{"compound": "Ti2AlN3", "space_group": "R3m", "method": "r²SCAN", "formation enthalpy [eV atom⁻¹]": -1.77}